Q: What does PBE give for a two-dimensional structure of PbZn4Ge3O8 (remark: doubtful: the cell and its end members may not have kept one structure)?
A: The alloy formation energy referenced to the corresponding ZnPbO2 and ZnGeO2 sheets is -19.26 meV atom⁻¹.

Task: estimate the MACE-MPA-0 (machine-learned potential) result for a sheet of Zn4Pb3GeO8 (remark: doubtful: the cell and its end members may not have kept one structure).
Answer: alloy formation energy referenced to the corresponding ZnPbO2 and ZnGeO2 sheets -30.18 meV atom⁻¹